Calculated properties

PBEsol predicts that substitutional manganese on the cobalt site (site 1 of 2) in cubic MgCo (#227) (1 in 12) (remark: doubtful) has an energy of substitution of -0.18 eV. PBEsol gives substitutional cadmium on the indium site (next to 4 Ag and 8 Ti) in orthorhombic Ti₄AgIn₃ (#69) (1 in 12) an energy of substitution of 0.52 eV. HSE06 gives substitutional bismuth on the selenium site in rhombohedral cobalt(II) selenide (#160) (1 in 15) an energy of substitution of 1.63 eV. PBEsol gives S substituting for Cl in Tl3ClBr2 (C2/m) (1 in 5) (remark: doubtful) an energy of substitution of 2.10 eV. optPBE-vdW predicts that substitutional rhodium on the cadmium site in cadmium germanium phosphide chalcopyrite (1 in 8) has an energy of substitution of 0.22 eV. MACE-MPA-0 (machine-learned potential) predicts that substitutional tin on the gallium site (9-fold site) in cubic Gd₄PdGa₁₂ (#229) (1 in 24) has an energy of substitution of 0.24 eV. HSE06 predicts that substitutional chlorine on the sulfur site (next to 1 Hg and 3 Zn) in trigonal Cd₂HgZn₃S₆ (#156) (1 in 18) (remark: doubtful: it includes the strain energy of another functional's geometry) has an energy of substitution of 1.07 eV. r²SCAN gives substitutional palladium on the titanium site in B11 TiAu (#129) (1 in 16) an energy of substitution of 0.96 eV.